DFT results

HSE06 hybrid DFT gives an O vacancy with added F near the interface of monoclinic HfO2(001) on amorphous SiO2 (2.0 Å into the amorphous SiO2 from interface 1) (remark: one site in one model; a nearby site is lower; a lower state of another sort isn't counted; not checked against measurements) a binding energy (positive if bound) relative to interstitial F 4.7 Å into the amorphous SiO2 (Fermi level at the CBM of monoclinic HfO2) of 2.00 eV.
PBE0-D3(BJ)//ωB97X-D3(BJ) gives the gas-phase ion-pair formation e⁻ + Hf(OMe)4(SMe2) → Hf(OMe)3(SMe2)⁺ + OCH3⁻ + e⁻ (remark: not checked against measurements) a thermochemical threshold E_th(0 K) of 7.65 eV.